First-principles data

- alpha-GeTe(112̄0) slab (R3m, rhombohedral), film thickness 8.3 Å: SCAN ionization energy 4.71 eV
- Te2 W1 (R3m, rhombohedral), freestanding sheet, thickness of 3 layers: PBE0@PBE (remark: doubtful) ionization energy 5.22 eV
- Mg2ZnSTe2 (P3m1), (11-20) surface, 8.7 Å film: HSE06@PBE ionization energy 6.23 eV
- Ga5AlN6 (P31m), (10-10) surface, 14.4 Å film: PBEsol+D3 ionization energy 5.88 eV